Computed values

Q: What does PBE give for C8Si7Zr (No. 156) (remark: doubtful: the cell and its end members may not have kept one structure)?
A: The mixing energy relative to SiC and ZrC in the P63mc structure is 157.3 meV per atom.